Computed values

PtTa2Te6 (platinum tantalum telluride) (space group C2/m, monoclinic) by r2SCAN+D3(BJ) → shortest distance from Te to its first shell of neighbours 2.667 Å, longest distance from Te to its first shell of neighbours 2.874 Å
Ti4MoWSe2Te10 (space group Cm) by r2SCAN+rVV10 → shortest distance from Te to its first shell of neighbours 2.723 Å, longest distance from Te to its first shell of neighbours 2.802 Å
PbHgMg4Se4Te2 (space group Cm, monoclinic) by HSE → shortest distance from Te to its first shell of neighbours 2.773 Å, longest distance from Te to its first shell of neighbours 3.141 Å
ReWS2Te2 (space group Cm, monoclinic) by r2SCAN+D3(BJ) → shortest distance from Te to its first shell of neighbours 2.643 Å, longest distance from Te to its first shell of neighbours 2.775 Å
ZrHf2Se4Te2 (space group Cm, monoclinic) by r2SCAN+D3(BJ) → shortest distance from Te to its first shell of neighbours 2.869 Å, longest distance from Te to its first shell of neighbours 2.900 Å
Hg4SSe2Te (space group R3m), +1.5% biaxial strain in the (10-10) plane by r²SCAN (remark: doubtful: the k-mesh, or the interpolation on it, may be too coarse) → shortest distance from Te to its first shell of neighbours 2.800 Å
W4Se5Te3 (space group Cm, monoclinic) by r2SCAN+D3(BJ) → shortest distance from Te to its first shell of neighbours 2.711 Å, longest distance from Te to its first shell of neighbours 2.720 Å
Ag2SiTe3 (space group Cm, monoclinic) by r²SCAN → shortest distance from Te to its first shell of neighbours 2.472 Å, longest distance from Te to its first shell of neighbours 2.970 Å
CdMnTe2 (space group Cm) by r²SCAN → shortest distance from Te to its first shell of neighbours 2.737 Å, longest distance from Te to its first shell of neighbours 2.841 Å
monoclinic As2Te3 by HSE06+D3 → shortest distance from Te to its first shell of neighbours 2.624 Å, longest distance from Te to its first shell of neighbours 3.294 Å
Ge2TeSe6 (space group C2/m, monoclinic) by r2SCAN+rVV10 → shortest distance from Te to its first shell of neighbours 2.772 Å, longest distance from Te to its first shell of neighbours 2.780 Å
Ag2Te2Se (space group C2/m, monoclinic) by r²SCAN → shortest distance from Te to its first shell of neighbours 2.690 Å, longest distance from Te to its first shell of neighbours 2.883 Å